First-principles data

Compound; Symmetry; Case; Method; Remark; Result
HgK₂SiSe₄; I-42m, no. 121; -; LDA; -; harmonic mean of the directional hole effective masses 0.945 m_e
Zn₂HgCdTe₂Se₂; P1, no. 1; fixed MgHgZn₂Te₂Se₂ cell; r²SCAN; -; harmonic mean of the directional hole effective masses 0.177 m_e
AuNa₂Rb₂Br₂Cl; P2/m, no. 10; -; LDA; doubtful; harmonic mean of the directional hole effective masses 0.838 m_e
RaMnTeO6; P312; at 4 GPa; AK13; -; "harmonic mean of the directional hole effective masses 2.776 m_e; largest local spin magnetic moment μ_spin 2.914 μB"